DFT results

| Formula | Symmetry | Theory | Result |
|---|---|---|---|
| HgGa5 | P-6m2 | GGA-PBEsol | density of states within about 0.2 eV of the Fermi level 0.360 states/eV per atom |
| ordered AlP<sub>0.25</sub>As<sub>0.75</sub> | P-43m | optB88-vdW | lowest optical phonon at the zone centre (negative if imaginary) 104.0 cm⁻¹ |
| Ga<sub>2</sub>InYN<sub>4</sub> | I-4 | r²SCAN | volume 13.9 Å³/atom |
| ordered InAs<sub>0.5</sub>Sb<sub>0.5</sub> | P-4m2 | GGA-PBE | formation energy -0.16 eV/atom |